1. CoCu2Al (P4/mmm): GGA-PBE DOS near EF (about ±0.2 eV) 0.899 states/eV per atom, average Fermi velocity 2.603 10⁵ m/s, spin polarization around the Fermi energy -57.12 %, maximum atom-resolved spin moment 1.307 μB
2. GdYO2 (R3m), +2% biaxial strain in the (0001) plane, other dimensions held: GGA-PBE (remark: doubtful) DOS near EF (about ±0.2 eV) 0.829 states/eV per atom, spin polarization around the Fermi energy 3.39 %
3. PdPtSi2 (Pmc21), on the lattice of PdNiSi2: RPBE DOS near EF (about ±0.2 eV) 0.230 states/eV per atom
4. MoIr (R-3m): GGA-PBE DOS near EF (about ±0.2 eV) 0.823 states/eV per atom, average Fermi velocity 6.165 10⁵ m/s